DFT results

Bi2CoPdO6 [P2_1/c, monoclinic]
functional: r2SCAN+U
electron density of states mass: 2.5 m_e
effective density of conduction states at 300 K: 1e+20 per cm³
distance to the next conduction band of its spin: 0.00 eV
hole mass: 2.5 m_e
hole density of states mass: 3.5 m_e
effective density of valence states at 300 K: 1.6e+20 per cm³

YPd6Cu [P4/mmm]
functional: r²SCAN
unscreened plasma energy of free electrons: 4.13 eV
least unscreened plasma energy over polarisations: 3.82 eV
plasmonic quality −ε1/ε2 at 633 nm: 0.01
sunlight absorbed by an opaque piece: 40 %
daylight through a 10 nm film: 27 %
width of hyperbolic range: 0.00 eV